When gaseous InMeCl2⁻ (doublet, anion of: dichloro(methyl)indium) is calculated with ωB97X-D3(BJ), the Hirshfeld partial charge on indium is 0.19 e, the methyl ligand charge (Hirshfeld) is -0.28 e, the per-atom Cl Hirshfeld charge is -0.46 e, the Hirshfeld spin population ρ_spin(In) is 0.69, the Hirshfeld spin on the Me ligand is 0.17 and the Hirshfeld spin density on each chlorine atom is 0.07. We ran ωB97X-D3(BJ) on gaseous InBr3(OMe2) (name: tribromo(dimethyl ether)indium) and found that its Hirshfeld partial charge on indium is 0.47 e, its least positive Hirshfeld charge at a single Br center is -0.24 e, its highest q_Hirshfeld among the Br atoms is -0.23 e and its Hirshfeld charge on the dimethyl ether ligand is 0.22 e. We ran ωB97X-D3(BJ) on gaseous InMe2(SMe)⁺ (doublet, cation of: (methanethiolato)dimethylindium) and found that its Hirshfeld partial charge on indium is 0.73 e, its Hirshfeld partial charge on each Me ligand is -0.04 e, its Hirshfeld charge on the methanethiolato ligand is 0.36 e, its Hirshfeld spin population ρ_spin(In) is 0.03, its Hirshfeld ρs per Me ligand is 0 and its Hirshfeld spin population on the methanethiolato ligand is 0.97. We ran ωB97X-D3(BJ) on gaseous InH(NMe3)⁻ (doublet, in loosely held pieces, anion of: hydrido(trimethylamine)indium) (remark: the ion is at best metastable) and found that its Hirshfeld partial charge on indium is -0.62 e and its Hirshfeld spin population ρ_spin(In) is 0.90.